According to r²SCAN+U+rVV10, iron dichloride (space group P4_2/nmc, No. 137) has a calculated band gap of 2.86 eV.
At the r²SCAN+rVV10 level, ferric iodate (space group R-3, No. 148) shows a volume per atom of 13.9 Å3/atom.
At the HSE06 level, Li2GeP2 (space group I-42d, No. 122) shows a volume per atom of 18.4 Å3/atom.
According to r²SCAN, ordered MgCuSb0.5P0.5 (space group Pmc2_1, No. 26) has a net spin moment of 0.00 μ_B/atom.
At the HSE06 level, Cs3BP2 (space group C2/c, No. 15) shows a calculated band gap of 2.42 eV.
At the r²SCAN+rVV10 level, AuAlO2 (space group I4_1/a, No. 88) shows a crystallographic density Dx of 7.96 g/cm3, an energy relative to competing phases of 451 meV/atom and an atomisation energy per atom of 5.01 eV atom⁻¹.
At the r²SCAN level, CaZrSiO5 (space group C2/c, No. 15) shows a crystallographic density Dx of 3.88 g/cm3, an energy relative to competing phases of 21 meV/atom and an atomisation energy per atom of 6.76 eV atom⁻¹.
According to r²SCAN+rVV10, Rb2LiDyCl6 (space group I4/m, No. 87) has a formation enthalpy of -2.48 eV atom⁻¹.
According to r²SCAN+U, NiAs-type manganous oxide (space group P6_3/mmc, No. 194) has an energy gain of the most stable altermagnetic configuration over the lowest non-altermagnetic one of 2.4 meV per magnetic atom, a mean altermagnetic spin-splitting energy ⟨ΔE⟩ of 0.100 eV and a largest altermagnetic band splitting of 0.76 eV.
At the r²SCAN+U level, Li3Cr5MoF18 (space group P321) shows a volume per atom of 11.6 Å3/atom.
According to HSE06, NaLi2YSb2 (space group P-3m1, No. 164) has a net spin moment of 0.00 μ_B/atom.
At the r²SCAN level, LaPt2H2 (space group P6/mmm) shows a crystallographic density Dx of 12.48 g/cm3, an energy relative to competing phases of 53 meV/atom, an atomisation energy per atom of 4.72 eV atom⁻¹ and a DOS at the Fermi level of 0.38 per eV per atom.
According to HSE06, BaSmMn2O5 (space group P4/nmm) has a crystallographic density Dx of 6.61 g/cm3 and an energy relative to competing phases of -33 meV/atom.
According to r²SCAN+U, caesium hexafluoromanganate(IV) (space group Fm-3m, No. 225) (remark: the magnetic order is undecided) has a largest atomic magnetic moment of 2.50 μ_B, a Js of 0.20 T and an energy gain of the FM state over the most stable alternative spin configuration of 0.0 meV per magnetic atom.
At the r²SCAN+rVV10 level, Ba2Cd2P2Te (space group R-3m, No. 166) shows a crystallographic density Dx of 5.47 g/cm3, an energy relative to competing phases of 41 meV/atom and an atomisation energy per atom of 3.49 eV atom⁻¹.
At the r²SCAN+rVV10 level, alpha-titanium nitride iodide shows a crystallographic density Dx of 5.02 g/cm3 and an atomisation energy per atom of 5.11 eV atom⁻¹.